DFT-LDA predicts that HI in Fm-3m (at 1.5 GPa) has an electronic density of states near the Fermi level (within about 0.2 eV) of 0.503 states/eV per atom and an avg. Fermi velocity vF of 6.206 10⁵ m/s. MVS predicts that AlB2-type tantalum diboride (-1.5% uniaxial strain along [0001], other dimensions held) has an electronic density of states near the Fermi level (within about 0.2 eV) of 0.334 states/eV per atom and an avg. Fermi velocity vF of 8.698 10⁵ m/s. GGA-PBEsol predicts that Hg1 S1 Se1 Zn1 in No. 10 has a calculated bandgap of 0.00 eV. r²SCAN predicts that TaNbV2O6 in R3 (spins ferromagnetic) has an electronic density of states near the Fermi level (within about 0.2 eV) of 0.231 states/eV per atom, a spin polarisation near the Fermi level of -96.02 % and a max. atomic spin moment ms of 2.269 μB. HSE gives Gd1 In1 S2 in No. 166 an average electron effective mass of 0.96 m_e. MACE-MPA-0 (machine-learned potential) predicts that fcc iron in No. 225 (-1.5% uniaxial strain along [110], other dimensions held) has an energy relative to the unstrained structure of 1.533 meV per atom and a longitudinal stress in uniaxial tension (+) or compression (−) of -3.386 GPa. rVV10 predicts that C8H7BrO2 in No. 2 (+2% biaxial strain in the (001) plane, other dimensions held) (remark: doubtful) has a hole effective mass (harmonic mean over directions) of 3.300 m_e. r2SCAN+rVV10 gives 4H-tin disulfide (at 4 GPa) an average volume per atom of 21.0 Å³/atom. SevenNet-0 (machine-learned potential) predicts that Al1 Bi1 Br6 in No. 148 has a compression modulus of 16 GPa. LAK predicts that SrPdAs in P-6m2 has an average volume per atom of 24.8 Å³/atom. SG4 predicts that Pd4 Ta1 W1 in No. 123 (remark: without LO-TO splitting) has a top zone-centre optical mode of 214 cm⁻¹. EAM (force field) gives Mo6 W1 in No. 12 a lowest optical-branch frequency at the BZ center (negative for an imaginary mode) of 108.5 cm⁻¹. HSE gives Pb3Cl2Br4 in P-3m1 a calculated bandgap of 3.45 eV. r²SCAN gives Fe1 Lu1 O6 Sr2 in No. 225 (remark: not the ground state) a max. atomic spin moment ms of 2.567 μB. DFT-LDA gives C8H4I2O2 in C2/c (remark: doubtful) a hole effective mass (harmonic mean over directions) of 3.572 m_e. r²SCAN predicts that Cu1 La1 O3 in No. 167 (+2% uniaxial strain along [11-20], other dimensions held) has an electronic density of states near the Fermi level (within about 0.2 eV) of 0.260 states/eV per atom, an energy relative to the unstrained structure of 3.221 meV per atom and a longitudinal stress in uniaxial tension (+) or compression (−) of 4.898 GPa. MACE-MPA-0 (machine-learned potential) gives Ag2 Bi1 In1 Sn1 in No. 12 an average volume per atom of 26.3 Å³/atom. SevenNet-0 (machine-learned potential) gives Ba2 Fe1 O6 Pt1 in No. 225 an average volume per atom of 13.5 Å³/atom. DFT-LDA predicts that Al1 Co2 Nb1 in No. 38 has a magnetic moment of 0.00 μB/atom. In the lab, Al1 Co2 Nb1 (L2_1, Fm-3m) shows a saturation moment per atom of 0.338 μB. GGA-PBEsol gives Al6 Fe5 in No. 71 (-0.5% biaxial strain in the (010) plane) a maximum distance from Al to its first-shell neighbors of 3.191 angstrom and a strain along the (010) plane normal of 0.502 %. PET-MAD-S 1.6 (machine-learned potential) predicts that Cu1 P2 Si1 in No. 122 has a C44 of 32.05 GPa, a νH of 0.372, an aggregate compressional wave velocity VP of 5.951 km/s, a transverse sound velocity vt of the polycrystalline aggregate of 2.690 km/s and a θD from the mean sound velocity of 346.7 K. optB88-vdW predicts that C8H10N2 in P21/c has a hole effective mass (harmonic mean over directions) of 1.727 m_e. rev-vdW-DF2 gives C in I4/mmm (remark: doubtful: the cell is unstable against strain in DFT) a C11 of -75.96 GPa, a C12 of 645.1 GPa, a C13 of -2.01 GPa, a C33 of 112.4 GPa and a C44 of -11.51 GPa. r2SCAN+D3(BJ)-ATM gives C12H12Br4CuN2 in P-1 (remark: doubtful: it includes the strain energy of another functional's geometry) a ΔEf of -0.20 eV per atom.